DFT results

When one impact of a neutral 25 eV Xe atom on Si(100)-(2×1), with one H on each dimer atom (incident along the normal, on a line that passes 1.92 Å from Si 1.2 Å below the top and 0.14 Å from Si 2.5 Å below the top, slab at 0 K, depths below the host's highest atom, negative above it) is calculated with r²SCAN molecular dynamics (remark: one trajectory, not a mean), the projectile kinetic energy at 63.9 fs is 15.38 eV, the projectile kinetic energy at 68.3 fs is 13.17 eV, the projectile kinetic energy at 162.4 fs is 3.08 eV, the projectile kinetic energy at 279 fs is 0.44 eV, the projectile kinetic energy at 404.4 fs is 0.06 eV and the projectile kinetic energy at 571.6 fs is 0.25 eV.